formula  symmetry  case  method  remark  result
NaLi$_2$LaBi$_2$  No. 164  -  GW (G0W0@HSE06)  -  calculated direct gap E$_g$,dir 1.380 eV
ZnNiN  No. 123  using the MgNiN cell parameters  DFT (PBEsol)  -  calculated VBM–CBM gap 0.0 eV
Fe5Co2Pt  R3m  on the lattice of Fe5Co2Ni  HISS  -  net magnetization 2.4 μ_B/atom
Hf$_2$SnSSe$_5$  No. 8  -  M06-HF  -  calculated direct gap E$_g$,dir 5.482 eV
SnZnTe$_2$  No. 156  -  rev-vdW-DF2  without LO-TO splitting  maximum zone-center phonon frequency (no LO-TO splitting) 202 cm-1
Mn$_2$Fe$_5$Ni$_3$  No. 10  -  MACE-MPA-0 (machine-learned potential)  -  lowest zone-centre optic mode frequency (negative when imaginary) 82.56 cm-1
HgZn$_6$Se$_7$  No. 160  -  r2SCAN meta-GGA  -  directionally averaged hole effective mass (harmonic mean) 0.365 m₀
VHfS$_4$  No. 82  ↑↓↑↓ spin stacking of (001) planes  r2SCAN meta-GGA  -  net magnetization 0.0 μ_B/atom
CdIn$_2$SiO$_6$  No. 146  -  DFT (PBEsol)  -  m$_e$* 0.20 m₀
Al5PSb4  I-4  -  SCAN  -  formation enthalpy -0.3 eV per atom
RuAgF6  R-3  -2.4% uniaxial strain along [0001]  HSE06 hybrid DFT  -  largest single-site spin moment (m$_{max}$) 2.269 μ_B; applied uniaxial stress (σ > 0 for tension) -0.155 GPa
V2MnPd9  P4/mmm  -  r2SCAN+rVV10  -  V/N 14 Å³ per atom